HSE06 predicts that the complex formed by Mg replacing Ga and Mn replacing Ga (MgGa–MnGa) in GaN has a (0/+) donor level above the valence band of 0.85 eV, a (0/+) donor level below the conduction band of 2.34 eV, a (-/0) acceptor level above the valence band of 1.32 eV, a (-/0) acceptor level below the conduction band of 1.88 eV, a (2-/-) double acceptor level above the valence band of 2.27 eV and a (2-/-) double acceptor level below the conduction band of 0.93 eV.